Computed values

Task: estimate the ωB97M-V//ωB97X-D3(BJ) result for the vapor-phase conversion of PtCl2(CO)2 to Pt(CH3C(O)O)Cl(CO)2 by protonolysis with CH3C(O)OH (byproduct HCl) (remark: this method missed its lab check on activation energies).
Answer: H(TS) − ΣH(isolated starting reactants) at 298 K for step 1 of 2 on the singlet path 28.1 kJ/mol

Task: estimate the r2SCAN-D4//ωB97X-D3(BJ) result for the gas-phase ligand exchange Mo(N(CH3)2)4 + Si2H6 → MoH(N(CH3)2)3 + CH3N(CH3)SiH2SiH3 (remark: not checked against measurements).
Answer: enthalpy change from the isolated reactants to the transition state of step 1 of 2 on the S = 1 surface at 298 K 37.0 kJ/mol

Task: estimate the PBE0-D3(BJ)//ωB97X-D3(BJ) result for the gas-phase protolysis ScCp3 + N2H4 → Sc(NH2NH)Cp2 + CpH (remark: the same calculation in ωB97M-V missed its lab check on activation energies).
Answer: H(TS) − ΣH(isolated starting reactants) at 298 K for step 2 of 2 on the singlet path -16.0 kJ/mol

Task: estimate the r2SCAN-D4//ωB97X-D3(BJ) result for the metathesis reaction Pt(CH2CHCH2)2 + SiCl(CH3)3 → Pt(CH2CHCH2)Cl + Si(CH2CHCH2)(CH3)3 in the gas phase (remark: not checked against measurements; part of the path wasn't followed, so the barrier may be higher).
Answer: H(TS) − ΣH(isolated starting reactants) at 298 K for step 2 of 2 on the singlet path 118.2 kJ/mol

Task: estimate the r2SCAN-D4//ωB97X-D3(BJ) result for the gas-phase formation of Rh(PH2)(CO)2 and CH3CHCH2 from Rh(CH2CHCH2)(CO)2 and PH3 by protonolysis (remark: the same calculation in ωB97M-V missed its lab check on activation energies).
Answer: H(TS) − ΣH(isolated starting reactants) at 298 K for step 1 of 2 on the singlet path 31.2 kJ/mol

Task: estimate the CCSD(T)//ωB97X-D3(BJ) result for the gas-phase reaction of RhCl3 with Si2H6 giving the oxidative-addition product Rh(SiH3)2Cl3 (remark: the same calculation in ωB97M-V missed its lab check on activation energies; a ground state's spin is unsure; one step's saddle wasn't found in DFT; its basis overbinds saddles with such heavy atoms, so the barrier is probably too low).
Answer: enthalpy change from the isolated reactants to the transition state of step 2 of 2 on the S = 1 surface at 298 K -77.9 kJ/mol

Q: What does PW6B95-D3(BJ)//ωB97X-D3(BJ) give for the exchange reaction MoCl5(g) + Al(N(CH3)2)3(g) → Mo(N(CH3)2)Cl4(g) + Al(N(CH3)2)2Cl(g) (remark: not checked against measurements)?
A: The relative enthalpy of the transition state at 298 K, doublet path, step 2/2, versus separated reactants is -131.1 kJ/mol.

Task: estimate the CCSD(T)//ωB97X-D3(BJ) result for the gas-phase formation of Si(NH2)4 and HCl from SiCl(NH2)3 and NH3 by protonolysis (remark: the same calculation in ωB97M-V missed its lab check on activation energies).
Answer: H(TS) − ΣH(isolated starting reactants) at 298 K for step 1 of 2 on the singlet path 29.0 kJ/mol

Q: What does r2SCAN-D4//ωB97X-D3(BJ) give for the metathesis reaction ReF6 + AlH(CH3)2 → ReHF5 + Al(CH3)2F in the gas phase (remark: not checked against measurements; strong spin-orbit coupling is left out)?
A: The relative enthalpy of the transition state at 298 K, doublet path, step 2/2, versus separated reactants is -123.9 kJ/mol.

Q: What does PBE0-D3(BJ)//ωB97X-D3(BJ) give for the gas-phase protolysis TaI5 + HN(CH3)2 → Ta(N(CH3)2)I4 + HI (remark: the same calculation in ωB97M-V missed its lab check on activation energies; part of the path wasn't followed, so the barrier may be higher)?
A: The H(TS) − ΣH(isolated starting reactants) at 298 K for step 1 of 2 on the singlet path is 12.1 kJ/mol.

Q: What does PW6B95-D3(BJ)//ωB97X-D3(BJ) give for the metathesis reaction HfF4 + BCl3 → HfClF3 + BCl2F in the gas phase (remark: not checked against measurements)?
A: The H(TS) − ΣH(isolated starting reactants) at 298 K for step 1 of 2 on the singlet path is -10.0 kJ/mol.

Task: estimate the ωB97M-V//ωB97X-D3(BJ) result for the gas-phase protolysis Ru(C2H5)Cp(CO)2 + HBr → RuCpBr(CO)2 + C2H6 (remark: this method missed its lab check on activation energies).
Answer: H(TS) − ΣH(isolated starting reactants) at 298 K for step 2 of 2 on the singlet path 38.4 kJ/mol

Task: estimate the r2SCAN-D4//ωB97X-D3(BJ) result for the metathesis reaction MoO2I2 + TiCl4 → MoO2ClI + TiCl3I in the gas phase (remark: not checked against measurements).
Answer: H(TS) − ΣH(isolated starting reactants) at 298 K for step 2 of 2 on the singlet path 33.8 kJ/mol

Q: What does r2SCAN-D4//ωB97X-D3(BJ) give for the ligand exchange Co(acac)2 + BCl3 → Co(acac)Cl + BCl2OC(CH3)(CHC(CH3)(O)) in the gas phase (acac: acetylacetonate) (remark: not checked against measurements)?
A: The quartet-path TS enthalpy at 298 K, elementary step 1 of 2, from separated reactants is -26.8 kJ/mol.

Q: What does PBE0-D3(BJ)//ωB97X-D3(BJ) give for the ligand exchange Ti(N(CH3)2)4 + SiH2Cl2 → TiH(N(CH3)2)3 + SiHCl2N(CH3)2 in the gas phase (remark: not checked against measurements)?
A: The H(TS) − ΣH(isolated starting reactants) at 298 K for step 2 of 2 on the singlet path is 26.0 kJ/mol.

Task: estimate the PW6B95-D3(BJ)//ωB97X-D3(BJ) result for the gas-phase protolysis TaI5 + (CH3)2NNH2 → Ta(CH3N(CH3)NH)I4 + HI (remark: the same calculation in ωB97M-V missed its lab check on activation energies).
Answer: H(TS) − ΣH(isolated starting reactants) at 298 K for step 2 of 2 on the singlet path -30.9 kJ/mol